Crystal; System; Method; Remark; Result
bare RuO2(110); ordered monolayer of the thiol C4H10S (R-SH → RS* + H*, R = butyl, H* on a surface anion); optB88-vdW on rev-vdW-DF2 geometries; "not checked against measurements; r2SCAN+rVV10's magnetism here may be an artefact; a small difference, which magnifies errors; at one density or more, without spin, though the layer may be magnetic"; "grafting energy per additional molecule between grafting densities of 2.55 and 3.40 nm⁻² (negative = favourable) -1.6 eV; grafting energy per additional molecule between grafting densities of 3.40 and 5.10 nm⁻² (negative = favourable) -1.8 eV"
bare TiC(100); ordered monolayer of the phosphonic acid C12H27O3P (R-PO(OH)2 → RPO3H* + ½ H2, R = dodecyl); rev-vdW-DF2; "not checked against measurements; a small difference, which magnifies errors"; "grafting energy per additional molecule between grafting densities of 3.06 and 3.57 nm⁻² (negative = favourable) -3.7 eV; grafting energy per additional molecule between grafting densities of 3.57 and 4.29 nm⁻² (negative = favourable) -2.6 eV"
Ge(111) surface whose outermost atoms are each bonded to one terminal H; ordered monolayer of the alkyne C12H5F17 (Ge-H* + R-C≡CH → Ge-CH=CHR*, R = 1H,1H,2H,2H-perfluorodecyl); r²SCAN+rVV10 on rev-vdW-DF2 geometries; "not checked against measurements; a small difference, which magnifies errors"; "grafting energy per additional molecule between grafting densities of 2.41 and 2.89 nm⁻² (negative = favourable) -3.8 eV; grafting energy per additional molecule between grafting densities of 2.89 and 3.61 nm⁻² (negative = favourable) -2.7 eV"
clean Rh(111); ordered monolayer of the thiol C6H5F9S (R-SH → RS* + ½ H2, R = 1H,1H,2H,2H-perfluorohexyl); rev-vdW-DF2; "not checked against measurements; a small difference, which magnifies errors"; "grafting energy per additional molecule between grafting densities of 2.30 and 2.68 nm⁻² (negative = favourable) -3.1 eV; grafting energy per additional molecule between grafting densities of 2.68 and 3.22 nm⁻² (negative = favourable) -2.3 eV"
bare rutile TiO2(110); ordered monolayer of the sulfonic acid C18H38O3S (R-SO3H → RSO3* + H*, R = octadecyl, H* on a surface anion); r²SCAN+rVV10 on rev-vdW-DF2 geometries; "not checked against measurements; sensitive to the slab's thickness; a small difference, which magnifies errors; at one density or more, not every molecule is bonded to the surface; at one density or more, protons moved, so the layer isn't quite the equation's product"; grafting energy per additional molecule between grafting densities of 3.49 and 5.23 nm⁻² (negative = favourable) -2.4 eV
unmodified GaN (101̄0) surface; ordered monolayer of the amine C6H7N (R-NH2 → RNH2*, R = phenyl); rev-vdW-DF2; "not checked against measurements; a small difference, which magnifies errors; at one density or more, protons moved, so the layer isn't quite the equation's product"; "grafting energy per additional molecule between grafting densities of 2.43 and 3.04 nm⁻² (negative = favourable) -3.2 eV; grafting energy per additional molecule between grafting densities of 3.04 and 4.06 nm⁻² (negative = favourable) -1.8 eV"
clean Ni(111); ordered monolayer of the alcohol C8H18O (R-OH → RO* + ½ H2, R = octyl); r²SCAN+rVV10 on rev-vdW-DF2 geometries; "not checked against measurements; a small difference, which magnifies errors"; "grafting energy per additional molecule between grafting densities of 3.85 and 4.81 nm⁻² (negative = favourable) -1.5 eV; grafting energy per additional molecule between grafting densities of 4.81 and 5.50 nm⁻² (negative = favourable) -0.4 eV"
clean Ru(0001); ordered monolayer of the phosphonic acid C12H27O3P (R-PO(OH)2 → RPO3H* + ½ H2, R = dodecyl); rev-vdW-DF2; "not checked against measurements; a small difference, which magnifies errors"; "grafting energy per additional molecule between grafting densities of 3.17 and 3.97 nm⁻² (negative = favourable) -3.3 eV; grafting energy per additional molecule between grafting densities of 3.97 and 4.54 nm⁻² (negative = favourable) -3.3 eV"
adsorbate-free θ-phase TaN(0001) with Ta as the top layer; ordered monolayer of the carboxylic acid C9H18O2 (R-COOH → RCOO* + ½ H2, R = octyl); rev-vdW-DF2; "not checked against measurements; the uncoated surface has a lower, rebuilt form; a small difference, which magnifies errors; at one density or more, a carboxylate has bent over, and binds through its carbon too"; "grafting energy per additional molecule between grafting densities of 3.84 and 4.48 nm⁻² (negative = favourable) -3.0 eV; grafting energy per additional molecule between grafting densities of 4.48 and 5.38 nm⁻² (negative = favourable) -1.7 eV"
clean β-Ga₂O₃(010); ordered monolayer of the sulfonic acid C10H5F17O3S (R-SO3H → RSO3* + H*, R = 1H,1H,2H,2H-perfluorodecyl, H* on a surface anion); r²SCAN+rVV10 on rev-vdW-DF2 geometries; "not checked against measurements; the uncoated surface has a lower, rebuilt form; a small difference, which magnifies errors"; grafting energy per additional molecule between grafting densities of 1.46 and 2.91 nm⁻² (negative = favourable) -3.5 eV
clean Pt(111); ordered monolayer of the phosphonic acid C10H6F17O3P (R-PO(OH)2 → RPO3* + H2, R = 1H,1H,2H,2H-perfluorodecyl); r²SCAN+rVV10 on rev-vdW-DF2 geometries; "not checked against measurements; a small difference, which magnifies errors"; "grafting energy per additional molecule between grafting densities of 2.50 and 3.00 nm⁻² (negative = favourable) -1.6 eV; grafting energy per additional molecule between grafting densities of 3.00 and 3.75 nm⁻² (negative = favourable) -1.0 eV"
clean Al(111); ordered monolayer of the carboxylic acid C8H8O2 (R-COOH → RCOO* + ½ H2, R = benzyl); rev-vdW-DF2; "not checked against measurements; a thicker slab binds a little more weakly; a small difference, which magnifies errors"; "grafting energy per additional molecule between grafting densities of 3.63 and 4.15 nm⁻² (negative = favourable) -0.9 eV; grafting energy per additional molecule between grafting densities of 4.15 and 4.84 nm⁻² (negative = favourable) -1.7 eV"
clean W(110); ordered monolayer of the carboxylic acid C19H38O2 (R-COOH → RCOO* + ½ H2, R = octadecyl); BEEF-vdW on rev-vdW-DF2 geometries; "not checked against measurements; a small difference, which magnifies errors; at one density or more, a carboxylate has bent over, and binds through its carbon too"; grafting energy per additional molecule between grafting densities of 4.04 and 4.72 nm⁻² (negative = favourable) -2.7 eV
bare CoSi2(111), ending in a Si-Co-Si trilayer; ordered monolayer of the carboxylic acid C9H18O2 (R-COOH → RCOO* + ½ H2, R = octyl); r²SCAN+rVV10 on rev-vdW-DF2 geometries; "not checked against measurements; a small difference, which magnifies errors"; grafting energy per additional molecule between grafting densities of 3.28 and 4.10 nm⁻² (negative = favourable) -3.5 eV
clean Mo(110); ordered monolayer of the amine C6H7N (R-NH2 → RNH2*, R = phenyl); r²SCAN+rVV10 on rev-vdW-DF2 geometries; "not checked against measurements; a small difference, which magnifies errors; at one density or more, a ring has leant over, and binds through its carbons"; grafting energy per additional molecule between grafting densities of 3.58 and 4.09 nm⁻² (negative = favourable) 0.3 eV
unmodified RuAl (110) surface; ordered monolayer of the sulfonic acid C12H26O3S (R-SO3H → RSO3* + ½ H2, R = dodecyl); BEEF-vdW on rev-vdW-DF2 geometries; "not checked against measurements; r2SCAN+rVV10's magnetism here may be an artefact; a small difference, which magnifies errors"; grafting energy per additional molecule between grafting densities of 3.19 and 3.99 nm⁻² (negative = favourable) -1.8 eV
clean Au(111); ordered monolayer of the carboxylic acid C3H6O2 (R-COOH → RCOO* + ½ H2, R = ethyl); r²SCAN+rVV10 on rev-vdW-DF2 geometries; "not checked against measurements; without the herringbone reconstruction; a small difference, which magnifies errors"; "grafting energy per additional molecule between grafting densities of 3.92 and 4.58 nm⁻² (negative = favourable) -0.3 eV; grafting energy per additional molecule between grafting densities of 4.58 and 5.49 nm⁻² (negative = favourable) -0.1 eV"
OH-terminated 4H-SiC(0001), one OH per outermost Si atom; ordered monolayer of the aminosilane C15H36N2Si (O-H* + R-SiMe2(NMe2) → O-SiMe2R* + HNMe2, R = 11-aminoundecyl); BEEF-vdW on rev-vdW-DF2 geometries; "not checked against measurements; on the hexagonally stacked one of this polytype's two terraces; a small difference, which magnifies errors"; "grafting energy per additional molecule between grafting densities of 2.04 and 2.44 nm⁻² (negative = favourable) 1.6 eV; grafting energy per additional molecule between grafting densities of 2.44 and 3.05 nm⁻² (negative = favourable) -1.2 eV"
clean Cu(110); ordered monolayer of the carboxylic acid C13H26O2 (R-COOH → RCOO* + ½ H2, R = dodecyl); rev-vdW-DF2; "not checked against measurements; a thicker slab binds a little more weakly; a small difference, which magnifies errors"; "grafting energy per additional molecule between grafting densities of 3.72 and 4.46 nm⁻² (negative = favourable) -2.2 eV; grafting energy per additional molecule between grafting densities of 4.46 and 5.58 nm⁻² (negative = favourable) -1.8 eV"
clean Re(0001); ordered monolayer of the thiol C18H38S (R-SH → RS* + ½ H2, R = octadecyl); r²SCAN+rVV10 on rev-vdW-DF2 geometries; "not checked against measurements; a small difference, which magnifies errors"; "grafting energy per additional molecule between grafting densities of 3.81 and 4.36 nm⁻² (negative = favourable) -4.1 eV; grafting energy per additional molecule between grafting densities of 4.36 and 5.08 nm⁻² (negative = favourable) -1.2 eV"
bare Co(0001); ordered monolayer of the alkyne C8H6 (R-C≡CH → RCC* + ½ H2, R = phenyl); r²SCAN+rVV10 on rev-vdW-DF2 geometries; "not checked against measurements; a small difference, which magnifies errors"; "grafting energy per additional molecule between grafting densities of 3.17 and 3.81 nm⁻² (negative = favourable) -2.5 eV; grafting energy per additional molecule between grafting densities of 3.81 and 4.76 nm⁻² (negative = favourable) -1.9 eV"
unmodified AlN (101̄0) surface; ordered monolayer of the thiol C4H10S (R-SH → RS* + H*, R = butyl, H* on a surface anion); rev-vdW-DF2; "not checked against measurements; a small difference, which magnifies errors"; "grafting energy per additional molecule between grafting densities of 2.59 and 3.24 nm⁻² (negative = favourable) -3.4 eV; grafting energy per additional molecule between grafting densities of 3.24 and 4.32 nm⁻² (negative = favourable) -2.9 eV"
clean rutile GeO₂(110); ordered monolayer of the thiol C8H18S (R-SH → RS* + H*, R = octyl, H* on a surface anion); optB88-vdW on rev-vdW-DF2 geometries; "not checked against measurements; sensitive to the slab's thickness; a small difference, which magnifies errors; at one density or more, not every molecule is bonded to the surface; at one density or more, protons moved, so the layer isn't quite the equation's product"; grafting energy per additional molecule between grafting densities of 3.74 and 4.20 nm⁻² (negative = favourable) -1.3 eV
pristine α-Al₂O₃(0001); ordered monolayer of the carboxylic acid C12H24O2 (R-COOH → RCOO* + H*, R = undecyl, H* on a surface anion); optB88-vdW on rev-vdW-DF2 geometries; "not checked against measurements; a small difference, which magnifies errors"; grafting energy per additional molecule between grafting densities of 2.56 and 3.41 nm⁻² (negative = favourable) -3.8 eV